Calculated properties

* hexagonal Zn$_2$CuCa$_2$P$_3$ (space group No. 194): r²SCAN electron band mass 0.54 m₀
* orthorhombic PdSiS$_3$ (space group No. 51): r²SCAN electron band mass 0.44 m₀
* tetragonal SnHfN$_2$ (space group No. 129): r²SCAN electron band mass 0.19 m₀
* trigonal Pb$_4$Ca$_2$Se$_3$Br$_6$ (space group No. 164): r2SCAN+rVV10 electron band mass 0.32 m₀
* orthorhombic SbSeCl (space group No. 62): r²SCAN electron band mass 0.41 m₀
* orthorhombic RhBiS (space group No. 29): r2SCAN+D4 electron band mass 0.49 m₀
* rhombohedral InSe (space group No. 166): r2SCAN+rVV10 electron band mass 0.12 m₀; vs experimental value: InSe (phase not stated): electron mass 0.143 m_e
* monoclinic InYSrTe$_3$ (space group No. 12): r²SCAN electron band mass 0.52 m₀
* orthorhombic GaAcGeO$_5$ (space group No. 55): r²SCAN electron band mass 0.31 m₀
* tetragonal AlAgS$_2$ (space group No. 115): r²SCAN electron band mass 0.26 m₀
* PbHgO2 (space group Pnma): r2SCAN+rVV10 electron band mass 1.00 m₀
* CuPt-type GaInAs$_2$: r2SCAN+rVV10 electron band mass 0.03 m₀